1. CrMgSc₂C (No. 123): r2SCAN N(EF) 0.30 per eV per atom
2. Ba2YGeSe5 (Cmc21): r2SCAN+rVV10 N(EF) 0.045 per eV per atom
3. Y₆P₅Br (No. 12): r2SCAN N(EF) 0.27 per eV per atom
4. Au₅AgSc₆ (No. 65): r2SCAN N(EF) 0.62 per eV per atom